Calculated properties

Compound  Symmetry  Case  Method  Remark  Result
the gas-phase ligand exchange NbHF4 + BH3 → NbH2F3 + BH2F  -  -  collision-limit rate theory on ωB97M-V//ωB97X-D3(BJ)  not checked against measurements; no saddle was found, and the real rate may be far lower  log10 P_rxn per collision (upper limit, 100 °C, high-P limit) -2.6; log10 P_rxn per collision (upper limit, 200 °C, high-P limit) -2.0; log10 P_rxn per collision (upper limit, 300 °C, high-P limit) -1.6; log10 P_rxn per collision (upper limit, 400 °C, high-P limit) -1.3
O-site F dopant in amorphous InGaZnO (In/Ga/Zn = 10/1/1)  -  site: O, original coordination: 4 In (2.11, 2.18, 2.20, 2.44 Å)  DFT-HSE06  a learned potential made the glass; not checked against measurements; one site in one model  Fermi level, counted upwards from the conduction band minimum, at which the ion takes two electrons and parts into a neutral O vacancy and a distant ion (charge +1) 1.07 eV
Si3Ge (P-4m2) doped with 1.9×10²⁰ cm⁻³ phosphorus (0.521% of the Si sites)  -  ordered-alloy host, neutral dopant superlattice, 4 Si nearest neighbors, lattice fixed at the undoped r2SCAN value, -42m site, without SOC  TASK on r²SCAN geometries  the same calculation in HSE06 missed its lab check; another form is close in energy, and other methods may prefer it  optical effective mass for E ∥ c (pure host, rigid bands, equal electron count) 0.290 mₑ; optical effective mass perpendicular to the c axis (undoped host, rigid bands, same electron concentration) 0.611 mₑ
Si3H8* dissociation to SiH3SiHSiH3* and H* on the Ni/Si-terminated NiSi(111) surface at a preadsorbed Cl coverage of 6.9 nm⁻²  -  1.16 nm² of surface per periodic cell  harmonic transition-state theory on r²SCAN+rVV10//rev-vdW-DF2  the same calculation in rev-vdW-DF2 missed its lab check on clean surfaces' barriers; the layer rearranges into a higher form than its reference, and a lower one may exist; no saddle was found on the path  log10 of the backward rate constant in site⁻¹ s⁻¹ at 300 °C and unit coverages 3.7
alpha-Al2O3  R-3c  Zn on Al's site next to Zr on Al's site, charge +1, spin 1/2, about C1 symmetry  DD-PBE0 on HSE06 geometries  -  net spin magnetization summed over all Al sites -0.02 electrons; net spin magnetization summed over all O sites 1.00 electrons; net spin magnetization summed over all Zn sites 0.02 electrons; net spin magnetization summed over all Zr sites 0.00 electrons
polar orthorhombic (Pca21) ZrO2 with Mg on 3.12% of the cation sites and Ta on 6.25% of the cation sites  -  σ = 0, Zr29Ta2MgO64 SQS (one configuration), homogeneous P reversal through P4_2/nmc  r²SCAN+rVV10  not checked against measurements  ferroelectric switching barrier 39.2 meV per formula unit; energy of the switched state referenced to the as-built state, dopants staying on the same sites -0.8 meV per formula unit; half the switched polarization along c 53.4 μC/cm2
low quartz (silica)  -  complex of a F atom occupying an O lattice site and an O-site vacancy, M_tot = 0 μ_B at q = +1, M_tot = 1 μ_B at q = 0  DFT-HSE06  such values missed their lab check  relaxation energy in charge state +1, from the equilibrium geometry of charge state 0 2.11 eV; relaxation energy in charge state 0, from the equilibrium geometry of charge state +1 2.41 eV
β-Si3N4(10-10) bearing 4.5 NH2 and 4.5 NH per nm², following the adsorption of 6.0 HCl per nm²  -  simulation cell with a 1.32 nm² cross-section parallel to the surface  HSE06//r²SCAN+rVV10  -  vacuum potential energy step change from the unmodified surface, relative to the deep-slab potential 1.18 eV
tetragonal TiAl (titanium aluminide)  P4/mmm  Ar interstitial migration, slowest axis ∥ [001]  r²SCAN + harmonic transition-state theory  not checked against measurements; run without spin, though r2SCAN would give the crystal moments; most of the impurity would be trapped at vacancies, so a measured diffusivity would be lower; reaching this path from the most stable site may cost more  log10 of the diffusion coefficient in m²/s at 100 °C -23.3; log10 of the diffusion coefficient in m²/s at 400 °C -15.4; log10 of the diffusion coefficient in m²/s at 800 °C -11.8; diffusion activation energy Q (from the slope of the Arrhenius plot at 400 °C) 1.31 eV; log10 D0 (D0 in m²/s, T = 400 °C) -5.6
Si dangling bond backed by three C near the nitrided SiO2/4H-SiC interface on the polar faces  -  0.7 Å into the 4H-SiC from interface 1, the Si face, (0001), of 4H-SiC against nitrided SiO2, total charge 0, reaction: Si• + H2S → Si-SH + H  DFT-HSE06  one path at one site in one model; the bonds that change differ from those named; not checked against measurements  forward activation energy 0.24 eV
orthorhombic HfO2 (hafnia)  Pca2_1  complex of a Sc atom occupying a Hf lattice site and an O-site vacancy, charge +2, spin 1/2, on the O site with 3 Hf at a mean 2.10 Å, about C1 symmetry, nucleus: Hf with 7 O at 2.09 to 2.20 Å, 2.15 Å from the atom with the most spin  DFT-HSE06  the electron may be partly the host's own; the isotropic part lacks core polarization  principal component of A(¹⁷⁷Hf) with the smallest absolute value -18.8 MHz; ¹⁷⁷Hf HFC principal value Aii (second largest in magnitude) -19.2 MHz; ¹⁷⁷Hf A-tensor eigenvalue of largest magnitude -21.4 MHz
a-HfO2 between two TaN(001) contacts (4.8 extra O/nm²)  -  O atom (bonded to 1 Hf at 1.98 Å and 3 Ta at 2.06 to 2.49 Å; 1.1 Å from the defect's centre; 1.2 Å outside the electrode's outer plane) at an N vacancy (0.3 Å outside the electrode's outer plane) in a stack  PBEsol ΔSCF on r²SCAN geometries  atoms' shifts narrowly missed their lab check; one small model of the interface; the stack has a lower, rebuilt form; includes a wider rearrangement of the stack; atoms move off their sites; the oxide's binding energies are probably too high  Fermi-level-referenced O 1s binding energy (calibrated with one measured line) 531.48 eV
non-crystalline In-Ga oxide of metal composition In:Ga = 1:1  -  O atom (bonded to 1 In and 2 Ga; 3.95 Å from the defect) at interstitial H (charge -1; as a hydroxyl; nearest metals In at 2.4 Å, Ga at 2.4 Å, Ga at 2.5 Å, Ga at 2.8 Å and Ga at 3.1 Å)  HSE06 on r²SCAN geometries  such values missed their lab check; a learned potential made the glass; it may ionize in a larger cell; metals trap two of the electrons, and in HSE06 such forms are almost never as stable as charge +1  ¹⁷O quadrupole coupling constant (C_Q) -4.45 MHz
AlN (aluminum nitride)  -  Cr atom occupying an Al lattice site, M_tot = 1 μ_B at q = +2, M_tot = 2 μ_B at q = +1  HISS  such values missed their lab check  vertical emission energy for radiative capture of an electron by the defect in charge state +2 5.61 eV; vertical photoionization energy for hole emission from charge state +2 1.01 eV
monolayer of MoS2  -  one impact of a neutral 25 eV Cl atom, incident along the normal, on a line that passes 1.44 Å from S at the top and 1.89 Å from S at the top, slab at 0 K, depths below the host's highest atom, negative above it  r²SCAN molecular dynamics  one trajectory, not a mean  distance from the impinging particle to its closest neighbor after 0.8 fs of simulation time 3.70 Å; distance from the impinging particle to its closest neighbor after 6.1 fs of simulation time 3.13 Å; distance from the impinging particle to its closest neighbor after 11.5 fs of simulation time 2.58 Å; distance from the impinging particle to its closest neighbor after 16.9 fs of simulation time 2.08 Å; distance from the impinging particle to its closest neighbor after 22.6 fs of simulation time 1.68 Å; distance from the impinging particle to its closest neighbor after 25.5 fs of simulation time 1.60 Å
Ga on Ta's site in amorphous Ta75Si25  -  mean over sites  DFT-r2SCAN  not checked against measurements; a learned potential made the glass; only 2 sites gave a value; sites were chosen for an easy hop of the host's atom  Eb(solute–V_Ta), neighbouring pair, positive for attraction -0.12 eV